First-principles data

We ran PBEsol on the band of the N-C stretch of CH3 bonded to N (mixed with the C-C stretch of CH3 bonded to C; 3 modes per cell) at the reacting site after the step Si-H* + Hf(NEtMe)4 → Si-Hf(NEtMe)3* + HNEtMe on Si(111), with one H on each top Si atom (1.2 nm² cell) (remark: not checked against measurements; the product may have lower forms; rough, from few k-points) and found that its infrared band strength per cell, summed over the two in-plane axes is 190 km/mol.
When the band of the antisymmetric Si-H stretch of SiH3 bonded to O (one mode per cell) at the reacting site after the step Hf-O-H* + SiH3(NiPr2) → Hf-O-SiH3* + HNiPr2 (earlier: HfCl4 binds at O-H and loses Cl as HCl, then H2O replaces the grafted group's Cl with OH, releasing HCl (three times)) on α-cristobalite SiO2(101) with 4.9 single silanols per nm² (1.6 nm² cell) is calculated with PBEsol (remark: not checked against measurements; the product may have lower forms), the IR intensity per cell with the field normal to the surface is 44 km/mol.
When the band of the antisymmetric N-H stretch of weakly hydrogen-bonded NH2 bonded to Al (3 modes per cell) at the reacting site before the step N-H* + Hf(NEtMe)4 → N-Hf(NEtMe)3* + HNEtMe on AlN(10-10), with one NH2 on each top Al and one H on each top N (0.9 nm² cell) is calculated with r2SCAN+rVV10 (remark: not checked against measurements), the IR intensity per cell with the field normal to the surface is 1.0 km/mol.
When the band of the bend of OH bonded to two Al (the highest in wavenumber of 3 such; one mode per cell) at the reacting site before the step O-H* + SiMe2(NMe2)2 → O-SiMe2(NMe2)* + HNMe2 on hydroxylated α-Al2O3(0001) with a bridging OH density of 15.3 nm⁻² (slab model with a cell area of 1.4 nm²) is calculated with PBEsol (remark: not checked against measurements), the IR intensity per cell with the field normal to the surface is 2.3 km/mol.
We ran PBEsol on the band of the bend of OH bonded to Ge (2 modes per cell) at the reacting site before the step O-H* + Hf(NMe2)4 → O-Hf(NMe2)3* + HNMe2 on OH/H-terminated Ge(100)-(2×1) (one of each per dimer, all OH on the same side of the dimer row) (slab model with a cell area of 1.3 nm²) (remark: not checked against measurements) and found that its IR intensity per cell with the field normal to the surface is 68 km/mol.
We ran r2SCAN+rVV10 on the band of the twist of NH2 bonded to Hf and Si (mixed with the rock of NH2 bonded to Hf and Si; the lower in wavenumber of 2 such; one mode per cell) at the reacting site after the step N-HfCl3* + NH3 → N-HfCl2(NH2)* + HCl (earlier: HfCl4 binds at N-H and loses Cl as HCl) on NH2/NH-terminated β-Si3N4(0001) (6.0 NH2 nm⁻², 6.0 NH nm⁻²) (slab model with a cell area of 1.5 nm²) (remark: not checked against measurements; the product may have lower forms) and found that its IR intensity per cell with the field normal to the surface is 0.1 km/mol.
When the band of the rock of NH2 bonded to Ga (mixed with the rock of NH3 bonded to Ga; wag of NH2 bonded to Ga; the highest in wavenumber of 3 such; one mode per cell) on GaN(0001), with NH2 on three in four of the top Ga atoms and NH3 on the rest (1.0 nm² cell) is calculated with PBEsol (remark: not checked against measurements; the slab has an unscreened polarization field), the IR intensity per cell with the field normal to the surface is 19 km/mol.
When the band of the O-H stretch of hydrogen-bonded OH bonded to two Hf (one mode per cell) at the reacting site before the step O-H* + ZnEt2 → O-ZnEt* + C2H6 on OH-covered monoclinic HfO2(-111) (2.3 terminal OH nm⁻², 2.3 bridging OH nm⁻²) (slab model with a cell area of 1.3 nm²) is calculated with rev-vdW-DF2 (remark: not checked against measurements), the IR intensity per cell with the field normal to the surface is 38 km/mol.
We ran PBEsol on the band of the O-H stretch of OH bonded to two In (3 modes per cell) on hydroxylated bixbyite In2O3(111) surface with 3.4 bridging OH/nm² (slab model with a cell area of 1.8 nm²) (remark: not checked against measurements; rough, from few k-points) and found that its infrared band strength per cell, summed over the two in-plane axes is 1.2 km/mol.